First-principles data

[PBEsol] low-cristobalite SiO2(101) (single-silanol coverage: 4.9 nm⁻²), band of the O-H stretch of weakly hydrogen-bonded OH bonded to Si (the lower in wavenumber of 2 such; one mode per cell) at the reacting site after the step O-H* + BCl3 → O-BCl2* + HCl, 1.6 nm² supercell (remark: such values missed their lab check in r2SCAN+rVV10; the product may have lower forms): harmonic frequency ω = 3478 1/cm
[r2SCAN] HfO2 in Pca21, Y on Hf's site next to interstitial H, charge -2, C1 symmetry, local vibrational mode: the highest of 3: harmonic frequency ω = 1502 1/cm, ω_harm (96-site cell, 1 k-point) = 1504 1/cm, harmonic frequency with the defect's H replaced by D = 1075 1/cm